{"formula": "deformation-type (intrinsic) stacking fault on (111) in a random fcc Au0.75Pt0.25 alloy", "case": "no solute enrichment or depletion", "xc": "r2SCAN meta-GGA", "remark": "this method missed its lab check", "fault energy [mJ/m²]": 87.3}
{"formula": "bulk crystalline SnO2", "sg": "P42/mnm", "case": "etch reaction SnO2(s) + 4 Hacac(g) → Sn(acac)4(g) + 2 H2O(g)", "xc": "rev-vdW-DF2//r2SCAN+rVV10", "remark": "only r2SCAN+rVV10 has a lab check's verdict", "overall reaction energy per atom removed [eV]": 1.19}
{"formula": "bare m-WO3(001) surface", "case": "ordered monolayer of the thiol C8H18S (R-SH → RS* + H*, R = octyl, H* on a surface anion), surface density 3.69 molecules per nm², 2 in each cell", "xc": "rev-vdW-DF2", "remark": "not checked against measurements; protons moved, so the layer isn't quite the equation's product", "grafting energy per molecule from the vapour onto the ungrafted surface (favourable when negative) [eV]": -1.51, "areal reaction energy ΔE/A (uncoated surface and gas as reference, ΔE < 0 favorable) [eV/nm²]": -5.6}
{"formula": "CuBe2", "sg": "Fd-3m", "xc": "LAK", "remark": "not checked against measurements", "product of bulk resistivity and electron mean free path, ρ₀λ, for constant mean free path [×10⁻¹⁶ Ω m²]": 13.4}
{"formula": "gaseous MoF4(NH2)⁻", "case": "triplet, anion of: amidotetrafluoromolybdenum", "xc": "B2GP-PLYP-D3(BJ)//ωB97X-D3(BJ)", "remark": "the singlet is spin-contaminated, so the true gap is probably about twice this", "E(singlet) − E(triplet) [eV]": 0.36}
{"formula": "dangling bond on an As atom bonded to one Al, one Ga and one In, near the interface of Al2O3 with As-terminated In0.5Ga0.5As(001)", "case": "1.0 Å into the In0.5Ga0.5As from interface 2, the lower As-terminated (001) face of In0.5Ga0.5As against Al2O3, total charge 0, reaction: As-H → bare As + H in a nearby bond", "xc": "HISS", "remark": "one path at one site in one model; the bonds that change differ from those named; an end point may not be fully relaxed; more than one step, with one saddle converged; the path dips below its end; the products have a lower arrangement; not checked against measurements", "reverse reaction barrier [eV]": 0.79}
{"formula": "dissociative electron attachment to gas-phase GeCl2Br2 yielding GeCl2Br⁻ + Br", "xc": "PBE0-D3(BJ)//ωB97X-D3(BJ)", "remark": "not checked against measurements", "thermodynamic threshold energy at 0 K [eV]": -0.64}
{"formula": "low-density non-crystalline InGaZnO4 (mass density 5.24 g/cm³)", "case": "O atom (neighbours Ga at 1.82 Å (which has 3 O), Ga at 1.94 Å (5 O), In at 2.08 Å (6 O); 2.68 Å from the defect) at interstitial H (charge -1; as H on metal; nearest metals Ga at 1.6 Å, Zn at 1.7 Å, In at 3.3 Å, Ga at 3.4 Å and In at 3.4 Å)", "xc": "HSE06 ΔSCF on r2SCAN geometries", "remark": "not checked against measurements; a learned potential made the glass; usually not the lowest form at this charge; without the cell's charged background, about 0.2 eV higher per unit of positive charge", "O 1s core-level shift (CLS) from the mean O binding energy in the pristine film [eV]": -0.40}
{"formula": "MoSi2", "sg": "I4/mmm", "case": "free-standing 0.59 nm thick (101) film, 6 atomic layers, both faces Si-terminated and cut 0.99 Å above the next Mo layer, with 7.4 F atoms/nm² adsorbed in an ordered layer on the top face", "xc": "r2SCAN meta-GGA", "separation of atomic planes 1 and 2 from the top after relaxation [angstrom]": 0.782, "separation of atomic planes 2 and 3 from the top after relaxation [angstrom]": 0.993, "separation of atomic planes 3 and 4 from the top after relaxation [angstrom]": 0.978}
{"formula": "the reaction N2H4* → NH2NH* + H* on Hf/N-terminated HfN(100)", "xc": "rev-vdW-DF2", "remark": "not checked against measurements; the program warned about an electronic state", "ΔE_r (each adsorbed species calculated separately) [eV]": -0.71}
{"formula": "the aqueous cleavage of the Ti-N bond of Ti(NH2)3-NHTi(NH2)3 (a cluster model of a nitrogen-rich nitride of Ti) by OH⁻", "case": "3 further explicit waters, etchant at 1 mol/L, hydrolysis", "xc": "PBE0-D3(BJ)/SMD//B3LYP-D4", "remark": "this method missed its lab check; the change with temperature is unreliable; the metal has fewer neighbors than in many solids, so may react far more easily than its film; the metal may hold too few waters; ωB97M-V's barriers on metals are below measured ones; forms with a further bridge, which can be much lower, were left out", "per-bond log10 TST rate (rate in s⁻¹) for 1 M etchant at T = 80 °C": 9.0}
{"formula": "undercoordinated C atom substituting for Si in the topmost layer and bonded only to three C near the boundary between SiO2 and the polar faces of 4H-SiC (model 4)", "case": "0.9 Å into the 4H-SiC from interface 1, the Si face, (0001), of 4H-SiC against SiO2, total charge -1, reaction: C-H + H in a bond of the channel → bare C + H2", "xc": "HISS", "remark": "one path at one site in one model; the bonds that change differ from those named; the same calculation in HSE06 missed its lab check", "energy of the initial state relative to the neutral dangling bond alone, H2 in the gas and an electron at the conduction edge of 4H-SiC [eV]": -1.12, "energy of the transition state relative to the neutral dangling bond alone, H2 in the gas and an electron at the conduction edge of 4H-SiC [eV]": 0.85, "energy of the final state relative to the neutral dangling bond alone, H2 in the gas and an electron at the conduction edge of 4H-SiC [eV]": 0.38}
{"formula": "bare AlN(10-10)", "case": "surface N atom (bonded to 2 Al, and to W of the adsorbate; 0.2 Å above the adsorbate-free surface's top heavy atom; one of 2 alike) beside reacted WF6 (split into F4W (on Al and N) and 2 × F (on Al)), coverage 1.08 per nm²", "xc": "r2SCAN on r2SCAN+rVV10 geometries", "remark": "other products may be lower", "N Bader charge (ground state) [e]": -1.70, "QTAIM charge of N in the presence of the core hole, including the hole's charge [e]": -1.39}
{"formula": "CO on Ru(0001) bearing a (2×2) quarter layer of O at hcp sites", "case": "undissociated, 0.99 molecules/nm²", "xc": "RPBE", "closest bonding distance of adsorbate C to surface Ru [angstrom]": 1.90}
{"formula": "interstitial C solute at the symmetric Σ5 (310) grain boundary with tilt axis [001] in CsCl-structure RuAl", "case": "solute coverage of 1.18 nm⁻²", "xc": "DFT (PBEsol)", "remark": "not checked against measurements", "lowest segregation energy relative to the same kind of site in bulk RuAl (negative if bound) [eV]": -0.85}
{"formula": "the aqueous cleavage of the Ti-N bond of Ti(OH)3-NHTi(OH)3 (a cluster model of the oxidised surface of a nitride of Ti) by HCl", "case": "3 further explicit waters, etchant at 1 mol/L, its parts already together, a path on which the metal first binds the new group", "xc": "ωB97M-V/SMD//B3LYP-D4", "remark": "this method missed its lab check; in ωB97M-V/SMD it lies below a neighboring minimum, so is no barrier from that side; includes the metal's uptake of water; the metal may hold too few waters; forms with a further bridge, which can be much lower, were left out", "activation free energy from the separated reactants to the first transition state (Ti–Cl bond formation) at 25 °C [kJ/mol]": -45.1}
{"formula": "gas-phase dissociative ionization e⁻ + Ti(MeCp)I3 → Ti(MeCp)I2 + I⁺ + 2 e⁻", "xc": "B2GP-PLYP-D3(BJ)//ωB97X-D3(BJ)", "remark": "not checked against measurements; includes a large, rough spin-orbit shift", "thermodynamic threshold energy at 0 K [eV]": 13.08}
{"formula": "Pd2As", "sg": "Cmc21", "case": "r2SCAN-relaxed structure, a < c < b", "xc": "LAK", "⟨v_F⟩ [×10⁵ m/s]": 4.63}
{"formula": "Si(111), with one Cl on each top Si atom, after adsorbing 5.2 Cl per nm²", "case": "1.15 nm² cell", "xc": "HSE06//r2SCAN+rVV10", "remark": "a rebuilt layer, which a real surface needn't reach; r2SCAN+rVV10 missed its lab check on level shifts", "valence-band maximum (VBM) of the upper half-slab on the absolute vacuum scale [eV]": -6.54, "E_LUMO − E_vac for the upper half of the slab [eV]": -4.86}
{"formula": "amorphous indium gallium zinc oxide (In:Ga:Zn = 4:1:1 in atomic ratio) with interstitial hydrogen", "case": "simulation cell of 174 atoms, sample ID 5, Fermi level at the conduction band bottom, energies vs. ½H2", "xc": "r2SCAN meta-GGA", "remark": "a learned potential made the glass; the activation energy is too high, to judge by measurements", "formation plus migration energy for long-range diffusion, from the lowest-energy site, charge state +1 [eV]": -0.19}
{"formula": "amorphous SiO2 surface with 1.4 free OH/nm²", "case": "etch step (*O)2SiF2 + H2O(g) → (*O)SiF2(OH) + *OH (H2O breaking the Si-O back bond; once the site has reacted with 1 HF), Si site with initial bond lengths Si-F 1.58, 1.58 Å and Si-O 1.59, 1.60 Å, breaking the 1.60 Å bond, 1.45 nm² cell", "xc": "r2SCAN+rVV10", "remark": "one patch of a glass that a learned potential made; one site of one small amorphous model; the surface is metastable, as it has a lower form", "equilibrium length of the product's new Si-O bond [angstrom]": 1.61, "equilibrium length of the product's new O-H bond [angstrom]": 0.96}
{"formula": "perovskite compound CaZrO3", "case": "(001) thin film, -3% in-plane biaxial strain, P21/m, pseudocubic setting with a ≤ b, single domain, clamped cell, 0 K", "xc": "DFT-LDA", "remark": "not checked against measurements", "isotropic average of the static dielectric tensor": 37.0, "static ε_r perpendicular to the film surface": 40.3, "static dielectric constant along a": 20.1, "static dielectric constant along b": 50.5, "static permittivity ε_c": 40.3}
{"formula": "the gas-phase reaction Co(acac)(C2H4)2 → Co(acac)(C2H4) + C2H4", "case": "acac: acetylacetonato", "xc": "CCSD(T)//PBE0-D3(BJ)", "remark": "a ground state's spin is unsure", "reaction enthalpy for bond cleavage at 298 K [kJ/mol]": 60.5}
{"formula": "Ti5Si3", "sg": "P63/mcm", "case": "W migration by the vacancy mechanism, on Ti's site, paired with a vacancy of Ti, rich limits set by the pure elements or spontaneous vacancies, ignoring other compounds", "xc": "r2SCAN meta-GGA", "remark": "this method missed its lab check; diffusion in real samples may be far faster", "diffusion activation energy at the equilibrium vacancy concentration under Ti-rich conditions [eV]": 6.01, "diffusion activation energy at the equilibrium vacancy concentration under Si-rich conditions [eV]": 4.71}
{"formula": "amorphous multicomponent oxide with In, Ga and Zn cations in a mole ratio of 3:2:1", "case": "O atom (bonded to 3 In and 1 Zn at 1.93 to 2.27 Å), quenched structure 1, no defects", "xc": "r2SCAN meta-GGA", "remark": "such values missed their lab check; a learned potential made the glass", "C_Q (e²qQ/h) of ¹⁷O [MHz]": 1.83, "η_Q": 0.40}
{"formula": "4H-SiC(0001), with one OH on each top Si atom", "case": "reaction O-H* + MoO2Cl2 → O-MoO2Cl* + HCl, 0.98 nm² cell", "xc": "r2SCAN+rVV10", "remark": "on the hexagonally stacked one of this polytype's two terraces", "final-state (FS) bond length of the new Mo–O bond [angstrom]": 1.91}
{"formula": "TiSi2", "sg": "Fddd", "case": "Ta_{Si}, axes labelled so that c > b > a", "xc": "PBEsol + defect scattering theory", "remark": "not checked against measurements", "isotropic average of the dilute-limit defect resistivity per at.% [μΩ cm per at.%]": 29.8}
{"formula": "gaseous RuCl3(OH)", "case": "name: trichloro(hydroxo)ruthenium", "xc": "binary-encounter-Bethe (BEB) theory on Hartree-Fock orbitals with an ωB97M-V threshold", "remark": "not checked against measurements; Hartree-Fock's electronic state may differ from DFT's", "peak electron-impact TICS [Å²]": 14.6, "energy of the electron-impact ionisation cross-section maximum [eV]": 80}
{"formula": "gaseous RuF2Cl⁻", "case": "quintet, anion of: chlorodifluororuthenium", "xc": "r2SCAN-D4//ωB97X-D3(BJ)", "triplet–quintet electronic energy gap, E(triplet) − E(quintet) [eV]": 0.21}
{"formula": "Ir", "sg": "Fm-3m", "case": "densely packed, square-faceted A step on the (111) facet, vicinal model: unreconstructed (223), single-height steps, terrace width = 11.0 Å", "xc": "DFT (PBEsol)", "remark": "the same calculation in r2SCAN+rVV10 missed its lab check", "step formation energy E_step per unit cell along the step [meV]": 720, "step formation energy β per unit length [meV/Å]": 265.6}
{"formula": "anatase modification of TiO2", "case": "(112) layer biaxially strained by -2%, C2/c space group", "xc": "DFT-LDA", "remark": "not checked against measurements", "elastic strain energy relative to the stress-free state [meV per formula unit]": 18.8, "average biaxial stress (+ tensile, − compressive) [GPa]": -4.6}
{"formula": "face-centered cubic Co", "case": "migration of the Co vacancy, path: a nearest-neighbour hop", "xc": "RPBE", "remark": "this method missed its lab check", "diffusion barrier at -1.5% volume change under isotropic (hydrostatic) strain [eV]": 0.996, "diffusion barrier at +1.5% volume change under isotropic (hydrostatic) strain [eV]": 0.940, "migration energy at -2% biaxial strain in the (111) plane for the most favorable orientation [eV]": 0.998, "migration energy at +2% biaxial strain in the (111) plane for the most favorable orientation [eV]": 0.872, "activation energy for migration in the most favorable orientation, uniaxially stressed along [100] to -1% strain [eV]": 0.936, "activation energy for migration in the most favorable orientation, uniaxially stressed along [100] to +1% strain [eV]": 0.897}